First-principles data

1. YCu₃O₃ (Im3̄): r2SCANh magnetic moment 0.0 μB per atom
2. MgAlSiBAs4 (I-4), temperature: 300: DFT-r2SCAN lattice thermal conductivity along c at 300 K by the Boltzmann equation in r2SCAN 33.13 W/(m K)
3. B₉C₂N₉ (R3m), temperature: 300: DFT-r2SCAN mean lattice thermal conductivity with one isotope of each element at 300 K by the Boltzmann equation in r2SCAN 1310.29 W/(m K), share of the heat-carrying phonons' scattering that is by four-phonon collisions at 300 K by the Boltzmann equation in r2SCAN 0.7 %, free path beyond which half of the heat is carried at 300 K by the Boltzmann equation in r2SCAN 342.2 nm, rise in the lattice thermal conductivity in r2SCAN at 300 K with one isotope of each element 90.2 %
4. silicon(II) sulfide (101) (Pnma): r2SCAN+D4 surface energy 0.1 J/m²